r2SCAN+rVV10 with HSE06 band edges predicts that aluminum tantalate (001) grown on barium germanate (001) has a valence band offset (AlTaO<sub>4</sub> relative to BaGeO<sub>3</sub>) of 0.889 eV and a conduction band offset (AlTaO<sub>4</sub> relative to BaGeO<sub>3</sub>) of 0.367 eV.

r2SCAN+rVV10 gives hexagonal cadmium selenide (11-20) deposited on yttrium fluoride (101) a work of separation W<sub>sep</sub> of 0.353 J/m2, a shortest interatomic distance across the interface of 2.36 angstrom and an interface dipole of 0.346 eV.

r2SCAN+rVV10 gives ThGe<sub>2</sub> in Cmcm, no. 63 a W<sub>adh</sub> with MgO(001) (DFT, r²SCAN+rVV10) of 0.66 J/m2, a γ<sub>int</sub> with MgO(001) (r2SCAN+rVV10) of 1.82 J/m2 and a ratio of work of adhesion to work of cohesion for the interface with MgO(001) (DFT, r2SCAN+rVV10) of 0.27.

r2SCAN+rVV10 with HSE06 band edges gives iron(II) fluoride (101) grown on barium metasilicate (001) a valence band offset (FeF<sub>2</sub> relative to BaSiO<sub>3</sub>) of 2.68 eV and a conduction band offset (FeF<sub>2</sub> relative to BaSiO<sub>3</sub>) of -0.0727 eV.